DFT results

Task: estimate the r2SCAN result for Mn-site Li (Li_Mn) in tetragonal CsMnAs [P4/nmm] (1/8 substitution).
Answer: maximum local spin moment 4.176 μB